DFT results

Task: estimate the r2SCAN+rVV10 result for one Ar atom in organosilicate glass (SiCOH) with two methyl groups to three Si (modelled as Si27C18O45H54) (at one cell's bottleneck, centred 1.14 Å from the nearest atom of the undisturbed glass, closest contact Ar to H 2.66 Å) (remark: not checked against measurements; the glass is a bond-switching model).
Answer: overall permeation barrier along the optimal minimum-energy path (MEP) through the glass, referenced to the isolated gas species 0.63 eV, diffusion activation energy E_D (maximum along the most favourable pathway through the glass, measured from the most stable site) 0.80 eV and ZPE correction to the activation energy of permeation 0.02 eV

Q: What does r2SCAN+rVV10 give for one H2O molecule in normal-density amorphous SiO2 generated by bond switching (remark: not checked against measurements; the glass is a bond-switching model; in some cells a lower path may be missing)?
A: The permeation energy barrier ΔE_perm (top of the easiest pathway through the glass, with the free gas as zero), median value for 5 cells is 0.08 eV, the E_top − E_gas for permeation, ZPE included (highest point of the easiest path through the glass above the free-gas level, 5-cell median) is 0.19 eV, the median diffusion activation energy E_D (5 cells, maximum along the most favourable pathway through the glass, measured from the most stable site) is 0.70 eV and the median ZPE-corrected diffusion barrier over 5 cells, from the most stable site to the highest point of the easiest path through the amorphous network is 0.70 eV.

Task: estimate the rev-vdW-DF2 on r2SCAN+rVV10 geometries result for one NO molecule in a-SiCN:H (39 at.% H, Si36N22C28H54) (remark: not checked against measurements; the glass is a bond-switching model; the search can miss sites where the gas takes an electron or reacts; in some cells the barrier is only a lower bound for its path, or the top is approximate, as no saddle converged).
Answer: permeation energy barrier ΔE_perm (top of the easiest pathway through the glass, with the free gas as zero), median value for 5 cells 0.26 eV and median diffusion activation energy E_D (5 cells, maximum along the most favourable pathway through the glass, measured from the most stable site) 0.55 eV

Task: estimate the r2SCAN+rVV10 result for one H2O molecule in amorphous HfSiO4 network (remark: not checked against measurements; a learned potential made the glass; for the intact gas, which may also react with the glass; in some cells a lower path may be missing, or the barrier is only a lower bound for its path, or the gas only turns or shifts at the saddle, or one of the path's saddles is unconfirmed, so the barrier may be too low).
Answer: permeation energy barrier ΔE_perm (top of the easiest pathway through the glass, with the free gas as zero), median value for 5 cells 0.32 eV, E_top − E_gas for permeation, ZPE included (highest point of the easiest path through the glass above the free-gas level, 5-cell median) 0.43 eV, median diffusion activation energy E_D (5 cells, maximum along the most favourable pathway through the glass, measured from the most stable site) 1.59 eV and median ZPE-corrected diffusion barrier over 5 cells, from the most stable site to the highest point of the easiest path through the amorphous network 1.59 eV